With optB88-vdW//r2SCAN+rVV10, we obtain for the reaction [C4H9S]* + Hf(NMe2)4 → NMe2* + [C4H9S]Hf(NMe2)3 (Hf(NMe2)4 = tetrakis(dimethylamido)hafnium) at a full inhibitor layer of butanethiol (bound by BuSH → C4H9S* + ½ H2; 6.1 per nm²), less one molecule per cell, on clean W(110) (1.48 nm² cell) (remark: not checked against measurements; from a constrained structure, not a true saddle; the reference layer relaxed to a lower form) a ΔE_TS (vs. separated reactants) of 4.97 eV and a transition-state energy relative to the adsorbed state of 5.84 eV. With optB88-vdW//r2SCAN+rVV10, we obtain for the reaction CoCp(CO)2 → Co(CO)2* + C5H5* (CoCp(CO)2 = dicarbonyl(cyclopentadienyl)cobalt) at a full inhibitor layer of butanethiol (bound by BuSH → C4H9S* + ½ H2; 6.1 per nm²) on bare Cu(111) (1.48 nm² cell) (remark: not checked against measurements; a structure isn't fully relaxed; from a constrained structure, not a true saddle; the inhibitors move aside, over an unknown barrier) a ΔE_TS (vs. separated reactants) of 6.17 eV, a transition-state energy relative to the adsorbed state of 6.69 eV and a shift of the transition-state energy by the inhibitor, inhibited less uninhibited surface, each at its best site of 6.56 eV. With r2SCAN+rVV10, we obtain for the reaction CoCp(CO)2 → Co(C5H5)(CO)* + CO (CoCp(CO)2 = dicarbonyl(cyclopentadienyl)cobalt) at a full inhibitor layer of bis(dimethylamino)dimethylsilane (bound by SiMe2(NMe2)2 + H* → SiC4H12N* + C2H7N; 2.1 per nm²), less one molecule per cell, on a-SiO₂ with an OH site density of 4.1 sites/nm² (1.45 nm² cell) (remark: not checked against measurements; one patch of a glass that a learned potential made; the reference layer relaxed to a lower form; the slab has a lower form) a ΔE_TS (vs. separated reactants) of 1.50 eV, a transition-state energy relative to the adsorbed state of 2.16 eV, a shift of the transition-state energy by the inhibitor, inhibited less uninhibited surface, each at its best site of 0.24 eV, a final-state energy with products adsorbed, relative to reactants at infinite separation of 1.47 eV and an energy of the separated products relative to the separated reactants of 1.70 eV. With r2SCAN+rVV10, we obtain for the reaction [C4H7O2]* + Ru(EtCp)2 → EtCp* + [C4H7O2]Ru(EtCp)* (Ru(EtCp)2 = bis(ethylcyclopentadienyl)ruthenium) at a full inhibitor layer of butanoic acid (bound by nPrCOOH → C4H7O2* + ½ H2; 5.6 per nm²), less one molecule per cell, on clean (100)-oriented TiN surface (1.78 nm² cell) (remark: not checked against measurements; a lower path may exist; from a constrained structure, not a true saddle) a ΔE_TS (vs. separated reactants) of 4.98 eV and a transition-state energy relative to the adsorbed state of 5.73 eV. Calculations on the reaction O-H* + HfCl4 → O-HfCl3* + HCl at a full inhibitor layer of benzoic acid (bound by PhCOOH + OH* → C7H5O2* + H2O; 5.0 per nm²), less one molecule per cell, on a-HfO₂ with an OH site density of 6.7 sites/nm² (1.19 nm² cell) with ωB97M-V//r2SCAN+rVV10 (remark: not checked against measurements; a higher saddle may lie on the way; a surface atom is drawn up, over an unknown barrier; an unconfirmed saddle; one patch of a glass that a learned potential made; the inhibitors move aside, over an unknown barrier) yield a ΔE_TS (vs. separated reactants) of -0.02 eV, a transition-state energy relative to the adsorbed state of 0.64 eV and a shift of the transition-state energy by the inhibitor, inhibited less uninhibited surface, each at its best site of 1.59 eV. With optB88-vdW//r2SCAN+rVV10, we obtain for the reaction Ru(EtCp)2 → C14H17Ru* + H* (by C-H scission, on the surface's metal atoms; Ru(EtCp)2 = bis(ethylcyclopentadienyl)ruthenium) at a full inhibitor layer of (dimethylamino)trimethylsilane (bound by SiMe3(NMe2) → SiC3H9* + C2H6N*; 1.1 per nm²), less one molecule per cell, on Ru(0001) with O adatoms occupying 25% of the hcp hollow sites in a (2×2) array (1.76 nm² cell) (remark: not checked against measurements) a ΔE_TS (vs. separated reactants) of -0.90 eV, a transition-state energy relative to the adsorbed state of 0.56 eV, a shift of the transition-state energy by the inhibitor, inhibited less uninhibited surface, each at its best site of 0.04 eV and a final-state energy with products adsorbed, relative to reactants at infinite separation of -1.25 eV.